{"formula": "Ba2MgS5Zr", "sg": "#36", "xc": "r²SCAN+rVV10", "Zr a-axis RMS displacement at 298 K [Å]": 0.102, "RMS atomic displacement (Zr, b axis, 298 K) [Å]": 0.090, "u_rms of Zr along c at 298 K [Å]": 0.105, "S a-axis RMS displacement at 298 K [Å]": 0.094, "RMS atomic displacement (S, b axis, 298 K) [Å]": 0.098, "u_rms of S along c at 298 K [Å]": 0.102}
{"formula": "O3SY3", "sg": "#148", "xc": "r²SCAN + SOC", "remark": "The undoped crystal's own electrons and holes change the coefficient by 10 μV/K or more up to 10¹⁸ per cm³ at 600 K and up to 10¹⁹ at 900 K, and the second set's often at heavier doping and lower temperature too. Those values, of which some even have their sign reversed, hang on the gap, and on giving electrons and holes the same relaxation time. r2SCAN usually makes a gap too narrow. HSE06 gives these bands a gap of 1.39 eV", "intrinsic Seebeck coefficient at 600 K [μV K⁻¹]": -593, "intrinsic Seebeck coefficient at 900 K [μV K⁻¹]": -423}
{"formula": "NbRhGe", "sg": "Pnma", "case": "holes", "xc": "HSE06 + SOC", "(PF/τ)_max (300 K) [×10¹⁰ W/(m K² s)]": 1.6, "(PF/τ)_max (600 K) [×10¹⁰ W/(m K² s)]": 4.9, "(PF/τ)_max (900 K) [×10¹⁰ W/(m K² s)]": 7.7}
{"formula": "P3Sr", "sg": "#12", "xc": "r²SCAN + SOC", "remark": "The undoped crystal's own electrons and holes change the coefficient by 10 μV/K or more up to 10¹⁸ per cm³ at 600 K and up to 10¹⁹ at 900 K, and the second set's often at heavier doping and lower temperature too. Those values, of which some even have their sign reversed, hang on the gap, and on giving electrons and holes the same relaxation time. r2SCAN usually makes a gap too narrow. HSE06 gives these bands a gap of 0.96 eV", "intrinsic Seebeck coefficient along the direction of highest electrical conductivity at room temperature [μV K⁻¹]": -15, "intrinsic Seebeck coefficient along the direction of highest electrical conductivity at 600 K [μV K⁻¹]": 16, "intrinsic Seebeck coefficient along the direction of highest electrical conductivity at 900 K [μV K⁻¹]": 12, "Seebeck coefficient α without doping (second most conductive axis, T = 300 K) [μV K⁻¹]": -420, "Seebeck coefficient α without doping (second most conductive axis, T = 600 K) [μV K⁻¹]": -296, "Seebeck coefficient α without doping (second most conductive axis, T = 900 K) [μV K⁻¹]": -333}